Computed values

GGA-PBE predicts that a 2D form of ReMoS4 (biaxial strain ε_∥ = +0.75%) has a mean distance to the nearest neighbour of 2.397 Å, a height between the outermost atoms of 3.228 Å, a shortest distance from Re to its first shell of neighbours of 2.383 Å and a longest distance from Re to its first shell of neighbours of 2.416 Å.
GGA-PBEsol predicts that W3VCN3 in Cm, #8 (at the lattice parameters of TaW3CN3) has a mean distance to the nearest neighbour of 1.969 Å and a mean distance from the V site to its 4 nearest neighbours of 1.962 Å.
GGA-PBE predicts that Zn3HgS4 in P3m1, #156 (+1.5% biaxial strain parallel to (0001), zero out-of-plane strain) has a mean distance to the nearest neighbour of 2.399 Å, a shortest distance from Hg to its first shell of neighbours of 2.557 Å and a longest distance from Hg to its first shell of neighbours of 2.572 Å.
GGA-PBE predicts that Sn3Ge3Si4 in Imm2, #44 (+1.5% biaxial strain parallel to (001), zero out-of-plane strain) has a mean distance to the nearest neighbour of 2.538 Å, a shortest distance from Ge to its first shell of neighbours of 2.497 Å and a longest distance from Ge to its first shell of neighbours of 2.665 Å.
GGA-PBE gives a sheet of Bi2Te2S (+1% biaxial strain in its plane) a mean distance to the nearest neighbour of 3.049 Å, a height between the outermost atoms of 7.016 Å, a shortest distance from S to its first shell of neighbours of 3.041 Å and a longest distance from S to its first shell of neighbours of 3.041 Å.
GGA-PBEsol gives NbCu3Se4 in P-43m, #215 (at the lattice parameters of Cu3NbS4) a mean distance to the nearest neighbour of 2.393 Å and a mean distance from the Se site to its 4 nearest neighbours of 2.402 Å.
GGA-PBE predicts that Zn2Hg2SeTe3 in Pm, #6 (+2% biaxial strain parallel to (001), zero out-of-plane strain) has a mean distance to the nearest neighbour of 2.694 Å, a shortest distance from Zn to its first shell of neighbours of 2.498 Å and a longest distance from Zn to its first shell of neighbours of 2.777 Å.
GGA-PBE predicts that a 2D form of Zn3GeSSe2Te has a mean distance to the nearest neighbour of 2.406 Å, a height between the outermost atoms of 3.595 Å, a lattice constant a of 3.943 Å, a lattice constant b of 10.47 Å and a mean distance from the Zn site to its 5 nearest neighbours of 2.802 Å.
PBE+D3(BJ) gives SbB5N6 in Amm2, #38 (at the lattice parameters of AlB5N6) a mean distance to the nearest neighbour of 1.463 Å and a mean distance from the Sb site to its 3 nearest neighbours of 1.873 Å.
PBE+D3(BJ) predicts that Ga2TeSe in P3m1, #156 (+2.4% biaxial strain parallel to (0001), zero out-of-plane strain) has a mean distance to the nearest neighbour of 2.538 Å, a shortest distance from Ga to its first shell of neighbours of 2.452 Å and a longest distance from Ga to its first shell of neighbours of 2.669 Å.
r²SCAN+D3(BJ) predicts that TaNbW2S8 in P1 (-3% biaxial strain in the (100) plane, other dimensions held) has a mean distance to the nearest neighbour of 2.400 Å, a shortest distance from Ta to its first shell of neighbours of 2.418 Å and a longest distance from Ta to its first shell of neighbours of 2.437 Å.
r²SCAN gives LaYNb2O8 in P2 (+1.5% biaxial strain in the (100) plane, other dimensions held) a mean distance to the nearest neighbour of 1.989 Å and a shortest distance from Nb to its first shell of neighbours of 1.856 Å.
LDA predicts that ferroelectric NbLiO3 (+3% biaxial strain parallel to (0001), zero out-of-plane strain) has a mean distance to the nearest neighbour of 1.937 Å, a shortest distance from Li to its first shell of neighbours of 2.125 Å and a longest distance from Li to its first shell of neighbours of 2.245 Å.
r²SCAN+rVV10 predicts that a 2D form of TlI (biaxial strain ε_∥ = +3%) has a mean distance to the nearest neighbour of 3.248 Å, a height between the outermost atoms of 3.393 Å, a shortest distance from Tl to its first shell of neighbours of 3.248 Å and a longest distance from Tl to its first shell of neighbours of 3.578 Å.
GGA-PBE gives Ti2La3N3O4 in Immm, #71 (at the lattice parameters of La3Sn2N3O4) a mean distance to the nearest neighbour of 2.209 Å and a mean distance from the Ti site to its 6 nearest neighbours of 2.104 Å.
r²SCAN gives a sheet of Zr2S3Se (on the lattice of Sn2S3Se) a mean distance to the nearest neighbour of 2.584 Å, a height between the outermost atoms of 3.046 Å and a mean distance from the Zr site to its 6 nearest neighbours of 2.600 Å.